First-principles data

Calculations on *H2O + *F → *HF + *OH on Mo(111) with harmonic transition-state theory on r²SCAN+rVV10//rev-vdW-DF2 (remark: the same calculation in rev-vdW-DF2 missed its lab check on barriers; a lower minimum lies just before the saddle) yield a log10 of the forward rate constant in s⁻¹ (200 °C, per site at unit coverages) of 7.3, a log10 of the forward rate constant in s⁻¹ (300 °C, per site at unit coverages) of 8.1 and a log10 of the forward rate constant in s⁻¹ (400 °C, per site at unit coverages) of 8.7.
With harmonic transition-state theory on RPBE//rev-vdW-DF2, we obtain for CCCHCHCHCO* → CCHCHCHCC* + O* on Cu(111) a log10 of the forward rate constant in s⁻¹ (200 °C) of -9.0, a log10 of the forward rate constant in s⁻¹ (300 °C) of -5.6, a log10 of the forward rate constant in s⁻¹ (400 °C) of -3.1 and a log10 of the backward rate constant in s⁻¹ (300 °C, per site at unit coverages) of 5.2.
With harmonic transition-state theory on r²SCAN+rVV10//rev-vdW-DF2, we obtain for CH2C(ads) → CHC(ads) + H(ads) on Rh(111) at a CO precoverage of 6.0 nm⁻² (1.01 nm² cell) (remark: the same calculation in rev-vdW-DF2 missed its lab check on clean surfaces' barriers; the slab's lower magnetic state isn't used) a log10 of the forward rate constant in s⁻¹ (200 °C) of 0.2, a log10 of the forward rate constant in s⁻¹ (300 °C) of 2.5, a log10 of the forward rate constant in s⁻¹ (400 °C) of 4.1 and a log10 of the backward rate constant in s⁻¹ (300 °C, per site at unit coverages) of 5.3.
Calculations on SiClN(CH3)2* → N(CH3)2* + SiCl* on the Si-terminated TiSi(210) surface (b < c < a) with harmonic transition-state theory on rev-vdW-DF2 (remark: this method missed its lab check on barriers; the saddle has no imaginary mode on a rigid slab) yield a log10 of the forward rate constant in s⁻¹ (200 °C) of 3.2, a log10 of the forward rate constant in s⁻¹ (300 °C) of 5.1, a log10 of the forward rate constant in s⁻¹ (400 °C) of 6.4 and a log10 of the backward rate constant in s⁻¹ (300 °C, per site at unit coverages) of 9.3.
With harmonic transition-state theory on r²SCAN+rVV10//rev-vdW-DF2, we obtain for C2H5* dissociation into CH3* and CH2* on Co(0001) (remark: the same calculation in rev-vdW-DF2 missed its lab check on barriers) a log10 of the forward rate constant in s⁻¹ (200 °C) of 0.2, a log10 of the forward rate constant in s⁻¹ (300 °C) of 2.5, a log10 of the forward rate constant in s⁻¹ (400 °C) of 4.2 and a log10 of the backward rate constant in s⁻¹ (300 °C, per site at unit coverages) of 3.8.
Calculations on O atom transfer from adsorbed WOCl3 to the Si-terminated (112) surface of tetragonal WSi2, leaving WCl3* with harmonic transition-state theory on optB88-vdW//rev-vdW-DF2 (remark: the same calculation in rev-vdW-DF2 missed its lab check on barriers; the surface itself rearranges; the saddle has no imaginary mode on a rigid slab; further bonds break past the saddle) yield a log10 of the forward rate constant in s⁻¹ (200 °C) of 10.3, a log10 of the forward rate constant in s⁻¹ (300 °C) of 10.8, a log10 of the forward rate constant in s⁻¹ (400 °C) of 11.1 and a log10 of the backward rate constant in s⁻¹ (300 °C, per site at unit coverages) of 2.0.
With harmonic transition-state theory on rev-vdW-DF2, we obtain for the reaction Co(CO)* → Co* + CO* on Si-terminated CoSi2(111) precovered with 16.1 Si per nm² (1.12 nm² cell) (remark: this method missed its lab check on clean surfaces' barriers; the saddle has no imaginary mode on a rigid slab) a log10 of the forward rate constant in s⁻¹ (200 °C) of -5.7, a log10 of the forward rate constant in s⁻¹ (300 °C) of -2.5, a log10 of the forward rate constant in s⁻¹ (400 °C) of -0.2 and a log10 of the backward rate constant in s⁻¹ (300 °C, per site at unit coverages) of 12.5.
Calculations on the reaction SiH3OCH(CH3)2* → CH3CH(CH3)O* + SiH3* on Si-terminated C49-TiSi2(021) (axes a < c < b) with harmonic transition-state theory on RPBE//rev-vdW-DF2 (remark: DFT didn't follow the whole path; the reactant is unbound in this method, so this means little) yield a log10 of the forward rate constant in s⁻¹ (200 °C) of 2.2, a log10 of the forward rate constant in s⁻¹ (300 °C) of 4.0 and a log10 of the forward rate constant in s⁻¹ (400 °C) of 5.2.
Calculations on the reaction Al(MeCp)I2* → Al(MeCp)I* + I* on Al/Sc-terminated Al3Sc(111) with harmonic transition-state theory on optB88-vdW//rev-vdW-DF2 (remark: the same calculation in rev-vdW-DF2 missed its lab check on barriers) yield a log10 of the forward rate constant in s⁻¹ (200 °C) of 11.3, a log10 of the forward rate constant in s⁻¹ (300 °C) of 11.5, a log10 of the forward rate constant in s⁻¹ (400 °C) of 11.6 and a log10 of the reaction probability per collision from the gas (300 °C) of 0.0.
Calculations on the CHCHCHCHCCH* fragmentation step giving CHCHCHCCH* + CH* on a θ-CuAl2(001) slab terminated by Al with harmonic transition-state theory on rev-vdW-DF2 (remark: this method missed its lab check on barriers; the surface itself rearranges) yield a log10 of the forward rate constant in s⁻¹ (200 °C) of 0.9, a log10 of the forward rate constant in s⁻¹ (300 °C) of 3.1, a log10 of the forward rate constant in s⁻¹ (400 °C) of 4.7 and a log10 of the backward rate constant in s⁻¹ (300 °C, per site at unit coverages) of 2.5.
Calculations on the Langmuir–Hinshelwood step Al(CH3)2* + RuF5* → Al(CH3)2F* + RuF4* on Ru(0001) with harmonic transition-state theory on optB88-vdW//rev-vdW-DF2 (remark: the same calculation in rev-vdW-DF2 missed its lab check on barriers; only an estimate, as no saddle converged; a reactant or product has no intact minimum) yield a log10 of the forward rate constant in s⁻¹ (200 °C, per site at unit coverages) of 13.0, a log10 of the forward rate constant in s⁻¹ (300 °C, per site at unit coverages) of 13.1 and a log10 of the forward rate constant in s⁻¹ (400 °C, per site at unit coverages) of 13.1.
With harmonic transition-state theory on r²SCAN+rVV10//rev-vdW-DF2, we obtain for the reaction AlH(N(CH3)2)* → Al(N(CH3)2)* + H* on Al/Rh-terminated RhAl(110) (remark: the same calculation in rev-vdW-DF2 missed its lab check on barriers) a log10 of the forward rate constant in s⁻¹ (200 °C) of 13.0, a log10 of the forward rate constant in s⁻¹ (300 °C) of 13.0, a log10 of the forward rate constant in s⁻¹ (400 °C) of 13.1 and a log10 of the backward rate constant in s⁻¹ (300 °C, per site at unit coverages) of 12.3.